Computed values

At the DFT-r2SCAN level, ordered W₀.₅Mo₀.₅Si₂ (I4₁/amd) shows a theoretical bandgap energy of 0.00 eV.